First-principles data

RPBE//rev-vdW-DF2 predicts that the decomposition of surface-bound CH3CH to surface-bound CH3C and hydrogen adatom on Rh(211) has a forward barrier Ea,fwd, referenced to the adsorbed reactant of 0.30 eV. ωB97M-V/SMD//B3LYP-D4 gives the first transition state in the aqueous cleavage of the Si-O bond of Si(OH)-O at a corner of the cube Si8O12, whose other corners bear H (a cluster model of SiO2) by water (3 further explicit waters, in pure water, associative path; at this point: Si-O forms) a Wiberg bond index (WBI) for the Si-O bond to the departing group of 0.70, an IAO charge on the central Si atom of 1.91 e, a leaving O atom charge (IAO) of -1.00 e and a Si-O Wiberg bond order (forming bond) of 0.22. rev-vdW-DF2 gives Al(dmap)Cl adsorbed on Al-terminated θ-CuAl2(001) (dmap: 1-dimethylamino-2-propoxide) (remark: this method missed its lab check) a formation energy (against Al(s), CH4(g), H2O(g), NH3(g), HCl(g) and H2(g)) of 0.36 eV. DLPNO-CCSD(T)/CBS//B3LYP-D4 plus ωB97M-V/SMD solvation with no outer waters and a literature proton hydration energy gives [Ir(NH3)(H2O)5]3+ = [Ir(NH3)(OH)(H2O)4]2+ + H+ (aqueous) (remark: the same calculation in ωB97M-V/SMD missed its lab check; the method's mean absolute error on like measurements is 4.4 log units) a −log Ka at 25 °C of -2.3. PBEsol predicts that a single Ru adatom on W(110) with Cr in a quarter of its top layer (remark: not checked against measurements; the added element's arrangement is assumed) has a hopping diffusion barrier E_hop along the lowest-barrier direction of 1.140 eV. harmonic transition-state theory on optB88-vdW//rev-vdW-DF2 gives the reaction Ru(EtCp)(dmpd)* + O* → Ru(CH3C(CH)CHC(CH2)CH3)(EtCp)* + OH* on Ru(0001) (dmpd: 2,4-dimethylpentadienyl) (remark: the same calculation in rev-vdW-DF2 missed its lab check on barriers; an adsorbed state has a lower form, perhaps behind a barrier) a lg(kf/s⁻¹) at 200 °C, site-normalised, unit coverages of 2.4, a lg(kf/s⁻¹) at 300 °C, site-normalised, unit coverages of 4.3 and a lg(kf/s⁻¹) at 400 °C, site-normalised, unit coverages of 5.6. rev-vdW-DF2 on r²SCAN+rVV10 geometries gives one N2 molecule in amorphous-phase SiO2 (at one cell's lowest site, centred 3.06 Å from the nearest atom of the undisturbed glass, closest contact N to O 2.97 Å) (remark: not checked against measurements; a learned potential made the glass) a solution energy E_sol (gas-phase reference, negative = bound) of -0.20 eV. HSE06 predicts that a Mg vacancy (V_Mg) in magnesium oxide (No. 225) (in its lowest form at each charge) (remark: not checked against measurements) has a V_rel (q = -1, EF = VBM) of 2.9 Å³ and a trace of the relaxation volume tensor for q = -1, EF at the CBM of -7.4 Å³. ωB97M-V//ωB97X-D3(BJ) gives the gas-phase dissociation In(C5Me5)Me⁺ → In(C5Me5) + CH3⁺ (remark: not checked against measurements) a fragmentation energy at 0 K of 4.70 eV. scalar-relativistic r²SCAN gives the Be + F system (two neutral atoms in free space) (lowest electronic state found, relative to the separate atoms) (remark: not checked against measurements) a pair potential V(r) at r = 0.25 Å of 568.6 eV, a pair potential V(r) at r = 0.3 Å of 381.9 eV, a pair potential V(r) at r = 0.35 Å of 270.9 eV, a pair potential V(r) at r = 0.4 Å of 201.9 eV, a pair potential V(r) at r = 0.45 Å of 156.5 eV and a pair potential V(r) at r = 0.5 Å of 121.6 eV. PBE0-D3(BJ)/SMD//B3LYP-D4 predicts that water attack facilitated by H3PO4(aq) on the SiN_x model cluster SiH(OH)2-NHSiH3 with rupture of the Si–N bond (3 further explicit waters, etchant at 1 mol/L, associative path) (remark: this method missed its lab check; ωB97M-V's Si-N barriers are far below those from measured etch rates) has a ΔG‡ at 25 °C (maximum rise in G from the reactants or any prior minimum) of 42.9 kJ/mol and a log10(k_Eyring/s⁻¹) per bond at 25 °C with 1 mol/L etchant of 5.3. r²SCAN with semicore states gives an In atom (bonded to 6 O at 2.13 to 2.26 Å) in amorphous In-Ga-Zn oxide (In:Ga:Zn = 4:1:1) (defect-free, quenched sample 1) (remark: such values missed their lab check, which had only other elements; a learned potential made the glass) an indium-115 quadrupolar coupling C_Q of -172 MHz.